{"formula": "Ti4Ni2O", "sg": "Fd-3m", "xc": "revPBE+D3", "Ni spin magnetic moment ms [μ_B]": 0.07}